{"compound": "cementite-type Pd₃P", "system": "(031) face", "method": "r²SCAN", "E_vac − E_F [eV]": 4.9}